DFT-PBEsol predicts that β-Sn (4 GPa) has a resistivity times mean free path, ρλ (in the basal plane) of 7.601 10⁻¹⁶ Ω m² and a resistivity times mean free path, ρλ (along c) of 8.853 10⁻¹⁶ Ω m².